Computed values

PBEsol predicts that a neutral Y antisite on the Al site in AlMgY₂ in P4/mmm, no. 123 (32-atom simulation cell, with respect to the elemental phases) has a defect formation energy of 1.8 eV.
SCAN predicts that a neutral Rh-on-Ga antisite in Sc3Rh2PdGa3 in P31m (27-atom cell, from the pure elements) (remark: doubtful: it includes the strain energy of another functional's geometry) has a defect formation energy of 0.7 eV.
vdW-DF-cx predicts that a neutral Ir-site vacancy in InIrO₄ in I4₁md, no. 109 (24-atom simulation cell, with respect to the elemental phases) has a defect formation energy of 5.4 eV.
PBEsol predicts that a neutral Cu-site vacancy (14-fold site) in Cu₁₂Sr in C2/m, no. 12 (Cu-rich limit, 26-atom supercell) has a defect formation energy of 0.9 eV.
SOGGA11 gives the neutral O self-interstitial in GeIKO₆ in P312, no. 149 (27-atom simulation cell, with respect to the elemental phases) a defect formation energy of 2.0 eV.
r²SCAN+SOC predicts that a neutral Ag-site vacancy in AgAlCaY in F4̄3m, no. 216 (32-atom simulation cell, with respect to the elemental phases) (remark: doubtful: it includes the strain energy of another functional's geometry) has a defect formation energy of 1.1 eV.
r2SCAN gives a neutral Al-site vacancy in AlCa₂LaN in P4/mmm, no. 123 (30-atom simulation cell, with respect to the elemental phases) a defect formation energy of 0.8 eV.
r2SCAN predicts that a neutral B-site vacancy in B₂HgO₆Sn in R3̄, no. 148 (40-atom simulation cell, with respect to the elemental phases) has a defect formation energy of 10.9 eV.
PBEsol predicts that a neutral Al antisite on the Ti site (site 2 of 3) in Al₂C₄TaTi₅ in P3̄m1, no. 164 (48-atom simulation cell, with respect to the elemental phases) has a defect formation energy of 2.1 eV.
PBEsol gives a neutral Al-site vacancy (site 1 of 2) in AlAs₃Ga₂ in R3, no. 146 (48-atom simulation cell, with respect to the elemental phases) a defect formation energy of 3.6 eV.
r2SCAN predicts that a neutral Ir-site vacancy in IrPt₃ in Pm3̄m, no. 221 (Ir-rich limit, 32-atom supercell) has a defect formation energy of 0.5 eV.
r2SCAN predicts that a neutral vanadium antisite on the Ni site in AlNi₂V in P4/mmm, no. 123 (32-atom simulation cell, with respect to the elemental phases) has a defect formation energy of 0.8 eV.
rVV10 gives a neutral Te-site vacancy (site 3 of 4) in Hf₃SSeTe₄ in P3m1, no. 156 (36-atom simulation cell, with respect to the elemental phases) a defect formation energy of 3.1 eV.
r²SCAN+rVV10 predicts that a neutral Sn-site vacancy (5-fold site) in Cl₂Sn in C2/m, no. 12 (Cl-rich limit, 27-atom supercell) has a defect formation energy of -2.7 eV.
r2SCAN predicts that a neutral Zn vacancy (site 1 of 3) in Ca2MgZn4Al3 in P-4m2 (30-atom cell, from the pure elements) (remark: doubtful) has a defect formation energy of 1.1 eV.
HSE06 gives neutral H at an interstitial site in CdF₆K₂Na in I4/m, no. 87 (30-atom simulation cell, with respect to the elemental phases) (remark: doubtful: it includes the strain energy of another functional's geometry) a defect formation energy of -4.3 eV.
HSE06 gives a neutral Ge-site vacancy (site 1 of 8) in Ge₈SiSn₅ in Cm, no. 8 (42-atom simulation cell, with respect to the elemental phases) (remark: doubtful: it includes the strain energy of another functional's geometry) a defect formation energy of 2.1 eV.
PBEsol predicts that neutral H at an interstitial site in C₂GeSi₄ in Cm, no. 8 (42-atom simulation cell, with respect to the elemental phases) has a defect formation energy of 0.3 eV.
SevenNet-l3i5 (machine-learned potential) gives a neutral Mg-site vacancy in HfMgRh₄Zn₂ in P4/mmm, no. 123 (32-atom simulation cell, with respect to the elemental phases) a defect formation energy of 2.5 eV.
PET-OMat-S+D3(BJ) (machine-learned potential) gives a neutral H interstitial in BrCl in Cmcm (32-atom cell, Br-rich) a defect formation energy of 0.0 eV.
PBEsol predicts that a neutral Ge-site vacancy (site 2 of 2) in Ge₂O₈TaY in I4̄m2, no. 119 (36-atom simulation cell, with respect to the elemental phases) has a defect formation energy of 10.8 eV.
HSE06 gives a neutral N vacancy (next to 6 Sc) in YSc4InN6 in P-3m1 (36-atom cell, from the pure elements) (remark: doubtful: it includes the strain energy of another functional's geometry) a defect formation energy of 3.7 eV.
r²SCAN+SOC predicts that a neutral Sn antisite on the In site (site 1 of 3) in Ag₃In₄SnSr₂ in P4̄m2, no. 115 (30-atom simulation cell, with respect to the elemental phases) (remark: doubtful: it includes the strain energy of another functional's geometry) has a defect formation energy of 0.0 eV.
PBEsol gives a neutral As-site vacancy (next to 4 Ga) in ordered In₀.₃₇₅Ga₀.₆₂₅As in Fmm2, no. 42 (32-atom simulation cell, with respect to the elemental phases) a defect formation energy of 3.0 eV.